First-principles data

crystal & space group & system & functional & calculated band-gap energy [eV] \\
\hline
Pb4H6Cl10Si4 & P-1 & at 1.5 GPa & HSEsol & 2.90 \\